DFT results

bare AlN(10-10), C atom (bonded to O and W; C-O 1.21 Å, C-W 1.95 Å; one of 2 alike) of intact adsorbed W(CO)6, coverage 1.08 per nm²
functional: r²SCAN+rVV10
remark: at best metastable, as a reacted form is lower; a bond of the surface opens
perpendicular height above the outermost heavy atom of the adsorbate-free substrate: 2.5 Å

hydroxylated monoclinic HfO2(-111), with 2.3 terminal OH and 2.3 bridging OH per nm², C atom (in C5O5W; bonded to O and W; C-O 1.14 Å, C-W 2.07 Å; one of 4 alike) of the adsorbed product of the step W(CO)6 → W(CO)5* + CO, coverage 0.76 per nm²
functional: r²SCAN+rVV10
remark: the product may have lower forms
perpendicular height above the outermost heavy atom of the adsorbate-free substrate: 2.2 Å

Cl-terminated Si0.5Ge0.5(100)-(2×1) (one Cl per dimer atom), F atom (bonded to Si of the surface; F-surface Si 1.63 Å) of reacted F2 (split into 2 × F (on Si)), surface coverage 0.82 nm⁻²
functional: r²SCAN+rVV10
remark: one random arrangement of the alloy; other products may be lower
perpendicular height above the outermost heavy atom of the adsorbate-free substrate: -2.6 Å

CH3-functionalized a-SiO2 with 4.1 Si-CH3 sites per nm², Hf atom (in a molecule with no bond to the surface; bonded to O and 11 C) of intact adsorbed Hf(MeCp)2Me(OMe), surface coverage 0.69 nm⁻²
functional: r²SCAN+rVV10
remark: one small patch, and a learned potential made the glass
perpendicular height above the outermost heavy atom of the adsorbate-free substrate: 2.1 Å